## CaSnO3 (calcium tin oxide) (space group P4/mbm, tetragonal)
TASK results
electron band mass: 0.33 mₑ

## Al4Se4TeS (space group Pmm2), -3% biaxial strain in the (100) plane
DFT-PBEsol results
electron band mass: 0.30 mₑ

## Bi2SiN2O2 (space group P-3m1)
vdW-DF-C09 results
electron band mass: 0.56 mₑ

## ordered WTe1.75Se0.25 (space group Cm, monoclinic)
TPSS results
electron band mass: 0.63 mₑ

## Al4InP2Sb3 (space group Imm2, orthorhombic), +1.5% axial strain along [001] at fixed cross-section
WC results
electron band mass: 0.13 mₑ

## B6As5Sb (space group Pm)
mBJ results
remark: doubtful
electron band mass: 0.31 mₑ

## NaCaAs (space group F-43m)
DFT (LDA) results
remark: doubtful
electron band mass: 0.19 mₑ

## C12H18Cd2Cl4N6Te2 (space group P-1)
HSE06+D3(BJ) results
remark: doubtful
electron band mass: 4.75 mₑ

## SrB2O3F2 (space group P31m)
DFT-PBEsol results
electron band mass: 0.51 mₑ

## Y4SiO8 (space group C2/m, monoclinic), under 3 GPa pressure
mBJ results
electron band mass: 1.48 mₑ

## ScInGa2S6 (space group Imm2)
hybrid DFT (HSE06) results
electron band mass: 0.20 mₑ

## Ba5Bi2OSe (space group P4/mmm, tetragonal), fixed Ba5Bi2OTe cell
SCAN results
electron band mass: 0.24 mₑ

## orpiment (As2S3), -3.6% strain applied along the [001] axis
r²SCAN+D3(BJ) results
electron band mass: 1.13 mₑ

## CaHfN2O8 (space group P-3, trigonal)
AK13 results
remark: doubtful
electron band mass: 3.30 mₑ

## SiP2O6F2 (space group P-3, trigonal), +1.5% equibiaxial strain in (0001)
HLE16 results
electron band mass: 0.90 mₑ

## pyrite-type SnO2
DFT (r2SCAN) results
electron band mass: 0.17 mₑ
measured: SnO2 (P42/mnm): electron mass 0.3 m_e (density-of-states)